compound  case  functional  remark  Ge 3d5/2 core-electron binding energy (CEBE) relative to vacuum after calibration to a single measured line [eV]  XPS chemical shift of Ge 3d5/2 vs. Ge bonded to 4 H in GeH4(g) [eV]  initial-state contribution to the Ge 3d5/2 core-level shift relative to Ge bonded to 4 H in gas-phase GeH4 [eV]  final-state relaxation contribution to the Ge 3d5/2 chemical shift from germanium bonded to 4 hydrogen atoms in the free GeH4 molecule [eV]
gaseous germanium tetrachloride (GeCl4)  Ge atom (bonded to 4 Cl), isolated molecule  r²SCAN ΔSCF on r²SCAN+rVV10 geometries  a 3p hole stands in for the 3d one  39.42  2.57  3.23  -0.66